First-principles data

At the r2SCAN+rVV10 shifted to the HSE06 gap level, AgBr$_{4}$NaPb [Imma] shows a refractive index at long wavelengths of 2.01, an electronic permittivity of 4.03, a refractive index at 589 nm of 2.08, a birefringence at long wavelengths of 0.037, a birefringence at 589 nm of 0.038 and a Abbe number of 17.
According to DFT-r2SCAN, CGe$_{2}$Mo$_{2}$Y [P4/mmm] has a resistivity times mean free path along worst axis of 17.7 ×10⁻¹⁶ Ω m².
According to DFT-r2SCAN, CaMgY$_{2}$ [P4/mmm] has an interband ε2 (0.5 eV) of 74, an interband ε2 (0.75 eV) of 46, an interband ε2 (1 eV) of 31, an interband ε2 (1.25 eV) of 25, an interband ε2 (1.5 eV) of 21 and an interband ε2 (2 eV) of 13.
At the DFT-r2SCAN level, La2AgZn3In4 [P-4m2] shows a permittivity at 633 nm (ε1) of -3.7 and a permittivity at 633 nm (ε2) of 22.
At the r2SCAN+U+rVV10 level, Cl$_{6}$MnNa$_{2}$ [R$\bar{3}$] shows a volume of 23 Å³ per atom.
According to DFT-r2SCAN, InPb$_{3}$Zr$_{5}$ [P6$_{3}$/mcm] has a bulk modulus of 104 GPa.
According to DFT-r2SCAN, InMg$_{2}$Rh$_{3}$ [Cmmm] has a states at the Fermi level of 0.38 per eV per atom.
According to r2SCAN+rVV10, HgILiSe [Pmma] has a formation energy of -0.8 eV per atom.